Simulation summary

| Compound | Symmetry | System | Functional | Density of states within about 0.2 eV of the Fermi energy [states/eV per atom] |
|---|---|---|---|---|
| orthorhombic CaYPt₂ | #38 | (110) facet, thickness t = 10.0 Å | optB88-vdW | 0.479 |